Simulation summary

Q: What does r2SCAN+rVV10 give for the reaction P=O + HCl → P(Cl)-OH of one molecule with one P=O bond in amorphous Si28B6P4O75 (BPSG, 3 B : 2 P : 14 Si) (at one 1.45 Å bond picked as typical, with the attacked P bonded to O at 1.45, O at 1.57, O at 1.57 and O at 1.58 Å, and the double bond's O to 1 P, in the product) (remark: the glass is a bond-switching model)?
A: The P–O distance for the attacked P and the double-bonded O is 1.63 angstrom, the internuclear distance r between the attacked phosphorus and the chlorine of the attacking molecule is 2.09 angstrom, the separation between the incoming molecule's Cl and the transferred H is 2.52 angstrom and the O–H separation, O of the double bond to the transferred H is 0.97 angstrom.